Q: What does ωB97M-V/SMD//B3LYP-D4 give for the initial intermediate in aqueous-phase In–As bond breaking by HF in the In(OH)2(H2O)–AsH2 cluster model of InAs (1 further explicit water, etchant at 1 mol/L, a path on which the metal first binds the new group; at this point: with the bond whole and a new group other than water on the metal)?
A: The In-As Wiberg bond order (bond to the leaving group) is 0.99, the intrinsic atomic orbital charge on the central In is 1.35 e, the intrinsic atomic orbital charge on the leaving As is -0.11 e and the In-F Wiberg bond order (new bond) is 0.39.

Q: What does ωB97M-V/SMD//B3LYP-D4 give for the first intermediate of aqueous H2O2-driven oxidation of the In-As bond of In(OH)2(H2O)-AsH2, an InAs cluster model (1 further explicit water, etchant at 1 mol/L, multistep oxidation; at this point: with the bond whole and no new group other than water on the metal after the oxidant has split)?
A: The In-As Wiberg bond order (bond to the leaving group) is 0.57, the intrinsic atomic orbital charge on the central In is 1.48 e and the intrinsic atomic orbital charge on the leaving As is 0.78 e.